DFT results

compound & functional & remark & ΔE_rxn (species adsorbed separately) [eV] \\
\hline
formation of cyclo[CH₂CH₂CH₂CH₂CHCH]* and H* from cyclo[CH₂CH₂CH₂CH₂CH₂CH]* on the Mo(110) facet & r2SCAN+rVV10//rev-vdW-DF2 & not checked against measurements & -0.88 \\